* N GB diffusion, Σ5 (001) twist boundary in fcc Ir: PBEsol (remark: the same calculation in r2SCAN missed its lab check) total activation energy for diffusion along [310] 1.76 eV, total activation energy for diffusion along [1̄30] 1.76 eV, minimum activation energy over directions, referenced to bulk diffusion -0.35 eV, minimum Qgb plus segregation energy, relative to lattice diffusion -2.04 eV
* volume diffusion of molybdenum in copper: RPBE (remark: the same calculation in r2SCAN missed its lab check) total activation energy for diffusion 1.88 eV
* grain-boundary diffusion of Ga along the (101̄1)[12̄10] symmetric tilt boundary of hcp Ru: r2SCAN (remark: this method missed its lab check) total activation energy for diffusion along [12̄10] 3.79 eV, total activation energy for diffusion along [101̄2̄] 4.48 eV, minimum activation energy over directions, referenced to bulk diffusion -0.87 eV, minimum Qgb plus segregation energy, relative to lattice diffusion -1.46 eV
* Cl diffusion along the Σ5 (310)[001] symmetric tilt grain boundary in fcc Rh: r2SCAN (remark: this method missed its lab check; may depend on the cell's width) total activation energy for diffusion along [001] 1.33 eV, minimum activation energy over directions, referenced to bulk diffusion -1.40 eV, minimum Qgb plus segregation energy, relative to lattice diffusion -3.00 eV
* Ti diffusion along the Σ9 (114)[11̄0] STGB in bcc Mo: PBEsol (remark: the same calculation in r2SCAN missed its lab check) total activation energy for diffusion along [11̄0] 2.52 eV, total activation energy for diffusion along [221̄] 2.95 eV, minimum activation energy over directions, referenced to bulk diffusion -1.86 eV, minimum Qgb plus segregation energy, relative to lattice diffusion -2.07 eV